First-principles data

1. Mo2Te3Se [P3m1, No. 156]: r2SCAN+rVV10 shear modulus 31 GPa, Young's modulus 75 GPa
2. VNi2Pt [P4/mmm]: r²SCAN (remark: the magnetic order is undecided) magnetic moment 0.00 μB per atom
3. HfRu3Ga2 [P-3m1, No. 164]: r²SCAN bulk modulus 220 GPa
4. La8Sc7RhO24 (021) [P-1, No. 2]: r²SCAN surface energy 1.28 J/m²
5. CdGa4As4S [R3m, No. 160]: r²SCAN volume 23.2 Å³ per atom
6. L12 FePt3 [Pm-3m, No. 221], neutral iron vacancy, Fe-rich: r²SCAN formation energy 1.67 eV
7. CeIr3 [R-3m], (0001) surface: r²SCAN (remark: on (0001), next to Ce and Ir) barrier to splitting adsorbed H2 in r2SCAN 0.03 eV, transition-state energy for splitting H2 in r2SCAN -0.21 eV
8. A15 W3Si: r²SCAN density 16.24 g/cm³, energy above competing phases 66 meV/atom, cohesive energy 7.20 eV/atom, states at Fermi level 0.38 per eV per atom; vs measured: density 16.2 g/cm³ (X-ray)
9. Na2Ba2Mg15 (11-20) [R-3m, No. 166]: r2SCAN+rVV10 surface energy 0.72 J/m²
10. Ca3Ge4 [P63/m, No. 176]: r²SCAN shear modulus 36 GPa, Young's modulus 88 GPa
11. alpha-Zn3(PO4)2, interstitial silver atom: r²SCAN binding energy of one added Ag atom -2.36 eV, volume that one added Ag atom takes up 26.1 Å³, change of the cell's net moment with one Ag atom added 0.99 μB
12. Sc4TlAl (11-24) [P-6m2, No. 187]: r²SCAN surface energy 1.34 J/m²